Calculated properties

At the RPBE//rev-vdW-DF2 level, MoF5* → MoF4* + F* on Mo(110) precovered with 10.7 Si/nm² (in-plane cell area 1.12 nm²) (remark: a ligand has nearly left the adsorbed molecule; the top lies below the separated reactants or products) shows an E_TS − E_IS, with the adsorbed reactant as initial state of -0.02 eV.
According to r2SCAN with half a core hole, an O atom (neighbours Ga at 1.94 Å (which has 5 O), Ga at 2.08 Å (6 O), In at 2.14 Å (6 O), In at 2.29 Å (6 O)) in amorphous 3:2:1 indium-gallium-zinc oxide (quenched sample no. 5, free of defects, convolved with a 1 eV broadening function, energies calibrated on the observed peak of ZnO) (remark: not checked against measurements; a learned potential made the glass) has an O K-edge σ_abs at peak 1 of 2 of 1.11 Mb and an O K-edge absorption cross section at the 2nd of 2 peaks of 1.35 Mb.
At the rev-vdW-DF2 level, the SiH2Cl2* → SiHCl2* + H* step on Si-terminated Mo3Si(110) at a N(CH3)2 precoverage of 3.7 nm⁻² (in-plane cell area 1.35 nm²) (remark: this method missed its lab check on clean surfaces' barriers; the layer rearranges into a higher form than its reference, and a lower one may exist; the search may have missed a lower arrangement of the layer) shows an E_TS − E_IS, with the adsorbed reactant as initial state of 0.28 eV, an E_TS − E(separately adsorbed products) of 0.14 eV, an apparent activation energy relative to the gas-phase reactant of -0.92 eV and a coverage-induced shift of the transition-state energy from its clean-surface value, both relative to the gas phase of 0.49 eV.
According to PBEsol on HSE06 geometries, silicon-site osmium in beta-Si3N4 (charge -1, spin 1/2, about Cs symmetry, nucleus: Si with 4 N at 1.68 to 1.76 Å, 2.97 Å from the atom with the most spin, mean of 2 alike) has a spin-up minus spin-down electron count in the atom's Voronoi cell of 0.010 electrons.